First-principles data

Formula & Space group & System & Method & Remark & Result \\
\hline
NpO$_5$Se & P2$_1$/m, #11 & free-standing 2D crystal, thickness 1 layer & r2SCAN+D3(BJ) & - & largest spin moment on one atom 0.767 μB \\
AgAuK$_2$O$_4$ & Amm2, #38 & (010) surface, 8.6 Å slab & LDA & doubtful: the gap is so narrow that the bands may be crossed or inverted & calculated smallest direct gap 0.603 eV \\
ordered Sn$_{0.25}$Si$_{0.25}$Ge$_{0.5}$ & P1, #1 & Vac$_{\mathrm{Ge}}^{0}$ (site 3 of 8), pure-element reservoirs, 32-atom supercell & PET-OMat-S (machine-learned potential) & - & formation energy 1.77 eV \\
Ag$_4$AlSc$_5$ & P4/mmm, #123 & (110) surface, 4.8 Å slab & PBEsol & - & density of states within about 0.2 eV of the Fermi level 1.362 states/eV per atom \\
plumboselite (O$_5$Pb$_3$Se) & - & free-standing 2D crystal, thickness 1 layer & HISS & - & calculated smallest direct gap 4.534 eV \\
CdKO$_2$Rb & I4mm, #107 & (110) surface, 5.6 Å slab & PBEsol & - & electron affinity 1.95 eV \\
full-Heusler AuBa$_2$Sb & - & - & PBE0-1/3 & - & shear modulus (Hill average) 19.86 GPa; Young's modulus (Hill average) 49.74 GPa; Poisson's ratio (Hill average) 0.252; longitudinal speed of sound in a polycrystal 2.934 km/s; transverse speed of sound in a polycrystal 1.689 km/s; elastic Debye temperature 170.1 K \\
NbO$_5$Ta & Pmc2$_1$, #26 & - & rSCAN & doubtful: it includes the strain energy of another functional's geometry & energy of mixing from Ta2O5 and Nb2O5 in the Pbam structure 0.714 meV/atom \\
Al$_4$Au$_3$SnY$_2$ & P$\bar{4}$m2, #115 & Vac$_{\mathrm{Al}}^{0}$ (site 1 of 3), pure-element reservoirs, 40-atom supercell & PET-MAD-S 1.6 (machine-learned potential) & - & formation energy 1.98 eV \\
lanthanum metaborate & C2/c, #15 & P$_{\mathrm{O}}$ (site 1 of 3), 1 of 36 replaced & r2SCAN+D4 & doubtful: the cell isn't fully relaxed & net spin moment of the cell 1 μB; largest spin moment on one atom 0.310 μB \\
2H-tantalum(IV) selenide & - & La$_{\mathrm{Ta}}$, 1 of 8 replaced & HSE06+D3(BJ) & doubtful: the cells may differ in a second way, such as a distortion that only some of them made, so their differences needn't come from the stated change & density of states within about 0.4 eV of the Fermi level 0.281 states/eV per atom \\
GaMo$_2$Ta$_4$Zn$_3$ & Amm2, #38 & - & AM05 & doubtful: it includes the strain energy of another functional's geometry & formation energy -0.01 eV per atom \\
AlBiS$_2$ & C2/m, #12 & Pb$_{\mathrm{Al}}$, 1 of 8 replaced & r2SCAN+SOC & doubtful & density of states within about 0.4 eV of the Fermi level 0.177 states/eV per atom \\
Ca2RhPdN & P4/mmm & neutral Pd vacancy, 40-atom cell & r2SCAN & doubtful: the result may have an error that comes from the set-up or the analysis & mean outward shift of the defect site's first shell of neighbours 0.017 Å \\
ordered Ga$_{0.6}$Al$_{0.4}$P$_{0.8}$Sb$_{0.2}$ & Imm2, #44 & P$_{\mathrm{Ga}}^{0}$ (site 1 of 3), pure-element reservoirs, 50-atom supercell & PET-MAD-S 1.6 (machine-learned potential) & - & formation energy 2.71 eV \\
FeMoRh$_{14}$ & P4/mmm, #123 & Fe$_{\mathrm{Rh}}^{0}$ (site 4 of 5), supercell of 32 atoms & LDA & doubtful & net spin moment of the cell 7.856 μB \\